| compound | symmetry | system | theory | remark | result |
|---|---|---|---|---|---|
| Fe<sub>5</sub>B<sub>3</sub>(001) slab | I4/mcm, no. 140 | slab: large | r2SCAN meta-GGA | - | adsorption energy of N by r2SCAN -0.94 eV; adsorption energy of O by r2SCAN -1.09 eV; adsorption energy of N less that of O by r2SCAN 0.154 eV |
| LaCu<sub>4</sub>Si<sub>2</sub>(041) slab | Cmmm, no. 65 | - | r2SCAN meta-GGA | - | adsorption energy of N by r2SCAN -0.97 eV |
| YHf3N4 | P63/mmc | - | r2SCAN meta-GGA | −2.84 eV and −0.34 eV on other faces | adsorption energy of N by r2SCAN -1.21 eV |
| Hf3SnN2 | P63/mmc | (10-10) surface | r2SCAN meta-GGA | - | adsorption energy of N by r2SCAN -1.25 eV |